DFT results

compound  space group  case  functional  remark  aggregate shear-wave velocity V_S [km/s]  Debye temperature from elastic constants [K]
ordered Sc0.5Al0.25Ga0.25N  Pm, no. 6  1 + 1 superlattice  DFT (PBEsol)  -  3.422  495.8
Au1 Cd2 In2 Rh1  P4mm, no. 99  1 + 1 superlattice  DFT (PBEsol)  -  1.303  157.7
ordered MoSi0.5Ge1.5  Amm2, no. 38  -  DFT (PBEsol)  -  4.327  582.5
ordered Na2Si0.5Ge0.5O3  Cm, no. 8  1 + 1 superlattice  DFT-LDA  -  3.206  456.3
ordered AlSb0.5As0.5  P-6m2, no. 187  1 + 1 superlattice  DFT (PBEsol)  -  2.463  298.9
ordered Mo0.5W0.5Si0.5Ge1.5  Amm2, no. 38  1 + 1 superlattice  hybrid DFT (HSE06)  -  4.189  562.7
ordered Ti3Sn0.5Ge0.5N  Amm2, no. 38  1 + 1 superlattice  DFT (PBEsol)  -  3.722  514.1
B1 Pd1 Pt1  Pmn21, no. 31  1 + 1 superlattice  hybrid DFT (HSE06)  -  2.010  288.9
Ta1 V4 Zr1  F-43m, no. 216  1 + 1 superlattice  DFT (PBEsol)  -  1.383  189.4
half-Heusler YbPtSb  -  -  DFT (r2SCAN)  doubtful  1.820  211.5
Al1 Co1 Mn1 Rh1  F-43m, no. 216  -  DFT (r2SCAN)  -  3.587  509.3
Rb2SrCaAsP  Pmm2  1 + 1 superlattice  DFT (PBEsol)  -  1.738  176.7
Co1 Ir1 Li1 Si1  F-43m, no. 216  1 + 1 superlattice  hybrid DFT (HSE06)  -  3.539  526.6
As1 Mg1 P1 Si1  I212121, no. 24  1 + 1 superlattice  DFT (PBEsol)  -  3.136  372.9
Co2 Mg1 Ni2 Zr1  Imm2, no. 44  1 + 1 superlattice  DFT (r2SCAN)  doubtful  2.777  391.5
BAl2PSb2  Imm2  -  PET-OMat-S (machine-learned potential)  -  2.978  348.2
ordered YIn0.5Ga0.5CO  P3m1, no. 156  1 + 1 superlattice  DFT (PBEsol)  -  3.627  493.6
α-Pt2Si  -  -  DFT (r2SCAN)  -  2.161  290.8
Ge1 Ru2  Pnma, no. 62  -  DFT (PBEsol)  -  3.007  420.7
Ge2 Ni1  Pnnm, no. 58  -  DFT (PBEsol)  -  2.789  375.1
ordered K0.5Rb0.5GdSeS  Pm, no. 6  2 + 2 superlattice  DFT (PBEsol)  -  2.260  245.9
Ag1 Co1 Ti1 W1  Pm, no. 6  -  DFT (r2SCAN)  -  2.326  315.9
Bi1 O4 Y1  C2/c, no. 15  -  DFT (PBEsol)  -  2.774  392.4
ordered YSn0.5Ge0.5  Amm2, no. 38  1 + 1 superlattice  DFT (PBEsol)  -  2.742  312.7
Al1 Cd1 Ga1 Ti1  Pmmm, no. 47  1 + 1 superlattice  hybrid DFT (HSE06)  -  3.158  407.8
In2Ga2AsPSb2  P2  1 + 1 superlattice  DFT (PBEsol)  -  2.273  249.6
ordered Zn0.5Cd0.5As2  F222, no. 22  1 + 1 superlattice  DFT (PBEsol)  -  2.051  240.6